Calculated properties

In4P2AsSb (No. 6) by PET-OMat-S+D3(BJ) (machine-learned potential) -> ΔH_f -0.10 eV/atom
Ge2SiC (No. 8) by MACE-MPA-0 (machine-learned potential) -> ΔH_f 0.35 eV/atom
WTiCSi (No. 160) by PET-OMat-S (machine-learned potential) -> ΔH_f -0.36 eV/atom
W3Zr2N5 (R-3m) by GGA-PBE -> ΔH_f -0.58 eV/atom